Task: estimate the PBEsol result for W₂Mo₂Al₃Pt (space group Cmm2, orthorhombic) (lattice fixed to that of W₂Mo₂Ir₃Pt).
Answer: mean distance to the nearest neighbour 2.615 Å and mean distance from the Al site to its 12 nearest neighbours 2.747 Å

Task: estimate the r2SCAN result for Au₃Zn (space group Cmmm, orthorhombic) (lattice fixed to that of Au₃Ag).
Answer: mean distance to the nearest neighbour 2.906 Å and mean distance from the Zn site to its 12 nearest neighbours 2.911 Å

Task: estimate the r2SCAN+D3(BJ) result for SiAsH (space group P3m1, trigonal) (lattice fixed to that of SiPH).
Answer: mean distance to the nearest neighbour 1.757 Å and mean distance from the As site to its 3 nearest neighbours 2.307 Å

Q: What does r2SCAN give for scandium disilicate (space group P2₁/c, monoclinic) (lattice fixed to that of Y₂Si₂O₇)?
A: The mean distance to the nearest neighbour is 1.725 Å and the mean distance from the Sc site to its 6 nearest neighbours is 2.236 Å.

Q: What does r2SCAN give for CsRbK2Cd4As4 (space group C2/m) (+2.4% uniaxial strain along [001], other dimensions held)?
A: The mean distance to the nearest neighbour is 3.011 Å, the shortest distance from Rb to its first shell of neighbours is 3.807 Å and the longest distance from Rb to its first shell of neighbours is 3.934 Å.

Q: What does r2SCAN give for PbHgS2 (space group P3m1) (on the lattice of CdHgS2)?
A: The mean distance to the nearest neighbour is 2.538 Å and the mean distance from the Pb site to its 4 nearest neighbours is 2.691 Å.

Q: What does r2SCAN give for Pb₃ZnSn₂Te₆ (space group Amm2, orthorhombic) (lattice fixed to that of Pb₃CdSn₂Te₆)?
A: The mean distance to the nearest neighbour is 3.011 Å and the mean distance from the Zn site to its 6 nearest neighbours is 3.052 Å.

Task: estimate the PBEsol result for Cd₂Zn (space group C2/m, monoclinic) (lattice fixed to that of Au₂Zn).
Answer: mean distance to the nearest neighbour 2.703 Å and mean distance from the Cd site to its 12 nearest neighbours 2.855 Å